According to RPBE//rev-vdW-DF2, the reaction 9 Cu(dmap)2(g) + 15 [AlH(CH3)2]2(g) → Cu9Al4(s) + 18 Al(dmap)(CH3)2(g) + 8 Al(CH3)3(g) + 15 H2(g) (dmap: 1-dimethylamino-2-propoxide) (remark: this method missed its lab check, putting depositions too far uphill) has a ΔE_rxn (electronic) of -33.31 eV, a free energy of reaction, ΔGr, at 200 °C and a partial pressure of 1 bar for each gas of -43.74 eV, a free energy of reaction, ΔGr, at 300 °C and a partial pressure of 1 bar for each gas of -45.78 eV and a free energy of reaction, ΔGr, at 400 °C and a partial pressure of 1 bar for each gas of -47.84 eV.
According to detailed balance with unit sticking on rev-vdW-DF2, cyclo[CH(CH2CH3)CH2CH2CH2CH2] adsorbed on Rh(100) (remark: this method missed its lab check on binding energies) has a log10 of the desorption rate constant in s⁻¹ at 200 °C of 7.1, a log10 of the desorption rate constant in s⁻¹ at 300 °C of 8.8 and a log10 of the desorption rate constant in s⁻¹ at 400 °C of 9.9.